Calculated properties

- alpha-CdP2, Ti_Cd center, 1/8 substitution: LDA (remark: doubtful: it includes the strain energy of another functional's geometry) substitution energy 0.66 eV
- La2Rh4ZnGe3 (C222, No. 21), Sn_Ge center (4-fold site), 1/9 substitution: HSE06 substitution energy 0.17 eV
- HfFeCoGa (F-43m, No. 216), Sn_Ga center, 1/8 substitution: SCAN+rVV10 (remark: doubtful: it includes the strain energy of another functional's geometry) substitution energy 0.95 eV
- IrNi (R-3m, No. 166), Cu_Ni center, 1/16 substitution: PET-OMat-S (machine-learned potential) substitution energy 0.18 eV
- TiS3 (P21/m, No. 11), In_S center (site 1 of 3), 1/24 substitution: rVV10 substitution energy 0.71 eV
- Cu2GeS2Se (Imm2, No. 44), Mg_Cu center, 1/10 substitution: HSE06 substitution energy -1.22 eV
- SrHg3 (P63/mmc, No. 194), Ba_Sr center, 1/6 substitution: PET-MAD-S 1.6 (machine-learned potential) substitution energy -0.10 eV
- YZnSn (P63/mmc, No. 194), Lu_Y center (next to 6 Zn), 1/12 substitution: r2SCAN substitution energy 0.38 eV
- Ag5Cu (Amm2, No. 38), Li_Cu center, 1/6 substitution: vdW-DF3-opt2 substitution energy -0.89 eV
- TaSi3C4 (Amm2), Nb substituting for Ta, 1 in 4: MACE-MPA-0 (machine-learned potential) substitution energy -0.04 eV
- BaIn2As2 (P2/m, No. 10), Ge_As center (site 2 of 4), 1/16 substitution: PBEsol substitution energy 1.06 eV
- NbVMo6 (P4/mmm, No. 123), W_Mo center (site 2 of 3), 1/24 substitution: r²SCAN+SOC substitution energy -0.03 eV
- Y3SbO7 (Cmcm, No. 63), Bi_Sb center, 1/4 substitution: LDA (remark: doubtful: it includes the strain energy of another functional's geometry) substitution energy 2.61 eV
- Ni2AuSn (I4/mmm, No. 139), Pb_Sn center, 1/8 substitution: HSE06 (remark: doubtful) substitution energy 0.93 eV
- NaCl-type GaTe, Fe_Ga center, 1/27 substitution: SevenNet-0 (machine-learned potential) substitution energy 0.41 eV
- TaWMoP3 (R3, No. 146), Cr_W center, 1/4 substitution: rMS-RPBEl (remark: doubtful: it includes the strain energy of another functional's geometry) substitution energy 0.32 eV
- ordered ZrSiTe0.5Se0.5 (P4mm, No. 99), In_Si center, 1/8 substitution: PET-OMAD-S (machine-learned potential) (remark: doubtful: it relaxed to a cell whose proportions differ from the given one's by over 8%) substitution energy 1.32 eV
- ordered In0.8Ga0.2P0.8Sb0.2 (Cm, No. 8), O_P center (site 2 of 4), 1/12 substitution: MACE-MPA-0 (machine-learned potential) substitution energy -1.16 eV
- YSi2 (P6/mmm), Cu substituting for Si, 1 in 16: TM (remark: doubtful: it includes the strain energy of another functional's geometry) substitution energy -1.19 eV
- Al5S8 (F-43m, No. 216), P_S center (3-fold site), 1/32 substitution: PET-OMAD-S (machine-learned potential) substitution energy 0.12 eV
- α-Ti (P63/mmc, No. 194), Co_Ti center, 1/36 substitution: BEEF-vdW substitution energy 0.35 eV
- In3GaO6 (R-3), Ge substituting for Ga (site 2 of 2), 1 in 4: LDA (remark: doubtful) substitution energy 0.82 eV
- WPdNi6 (P4/mmm, No. 123), Pt_Pd center, 1/4 substitution: r2SCAN substitution energy -0.37 eV
- VSnS2Se2 (Cm, No. 8), N_Se center (next to 1 Sn and 2 V), 1/12 substitution: r²SCAN+D3(BJ) substitution energy 0.84 eV